DFT results

| Formula | Symmetry | System | Functional | Remark | Result |
|---|---|---|---|---|---|
| Al4Sb3As | P-43m | Ag on Al's site, an ordered alloy | HSE06 hybrid DFT | spin-orbit coupling matters here, and is left out; less sure for a partly filled d or f shell | trap level Et − Ev (0/-) 0.41 eV; trap depth Ec − Et (0/-) 1.02 eV; trap level Et − Ev (-/2-) 0.91 eV; trap depth Ec − Et (-/2-) 0.51 eV |
| hafnon (HfSiO₄) | - | Ni at the Hf position (Ni(Hf)), most favourable atomic arrangement for each defect charge | DD-r²SCAN | not checked against measurements | trap level Et − Ev (-/2-) 2.19 eV; pressure coefficient of ε(-1/-2) − EV 37 meV/GPa; d[EC − ε(-1/-2)]/dP -12 meV/GPa |
| Ge | - | Si–vacancy pair (Si(Ge)–Vac(Ge)), M_tot = 0 μ_B at q = 0, M_tot = 1 μ_B at q = -1, metastable state at q = -1 | HISS | the spin is unsure; the pair isn't bound at some charges; this method missed its lab check | trap level Et − Ev (0/-) 0.27 eV; trap depth Ec − Et (0/-) 0.79 eV |
| GaAs | - | N interstitial (Nᵢ), most favourable atomic arrangement for each defect charge | DD-r²SCAN | the spin is unsure; one charge would lose its carrier to a band | trap level Et − Ev (+/0) -0.08 eV; pressure coefficient of ε(+1/0) − EV -8 meV/GPa; d[EC − ε(+1/0)]/dP 121 meV/GPa |
| Nb adatom on a freestanding 2H-MoS₂ monolayer | - | - | dielectric-dependent range-separated hybrid r²SCAN | such values missed their lab check | trap level Et − Ev (2+/+) 0.42 eV; trap depth Ec − Et (2+/+) 2.34 eV; vacuum-referenced (+2/+1) charge transition level -6.24 eV |
| β-Ga₂O₃ | C2/m, No. 12 | Be–H defect pair (Be(Ga)–Hᵢ), most favourable atomic arrangement for each defect charge | DD-r²SCAN | not checked against measurements | trap level Et − Ev (+/0) 1.27 eV; pressure coefficient of ε(+1/0) − EV -14 meV/GPa; d[EC − ε(+1/0)]/dP 59 meV/GPa |
| low quartz (SiO₂) | - | S–Sn defect pair (S(O)–Sn(Si)), M_tot = 0 μ_B at q = +2, M_tot = 1 μ_B at q = +1, metastable state at q = +1 | HISS | it has rearranged away from the named sites; one charge is never the lowest (negative U); this method missed its lab check | trap level Et − Ev (2+/+) 2.76 eV; trap depth Ec − Et (2+/+) 6.21 eV |
| monoclinic ZrO₂ | P2₁/c, No. 14 | Nb–Sr defect pair (Nb(Zr)–Sr(Zr)), most favourable atomic arrangement for each defect charge | r2SCAN meta-GGA | the pair may not be bound; not checked against measurements | trap level Et − Ev (2-/3-) 4.10 eV; pressure coefficient of ε(-2/-3) − EV 35 meV/GPa; d[EC − ε(-2/-3)]/dP -34 meV/GPa |